Calculated properties

N3≡Ga• + SH near the polar-face SiO<sub>2</sub>/GaN interface (d = 0.6 Å into GaN, interface 1: Ga-polar GaN(0001)/SiO<sub>2</sub>) was studied in r²SCAN (remark: one site in one model; the site was built around H, so may be tight; a lower structure may be missing; the passivant also bonds to other atoms; a nearby site is lower; a lower state of another sort isn't counted; its depth differs with its charge; not checked against measurements), where its E<sub>bind</sub> (>0 = bound) relative to free SH•, charge +1 before and after equals 0.47 eV, its E<sub>bind</sub> (>0 = bound) relative to free SH•, charge 0 before and after equals 2.91 eV, its binding energy of SH relative to the free radical (positive = bound), Fermi energy at the GaN gap centre equals 1.86 eV and its binding energy relative to the gas-phase SH radical (positive when bound), Fermi energy at the CBM of GaN equals 2.91 eV.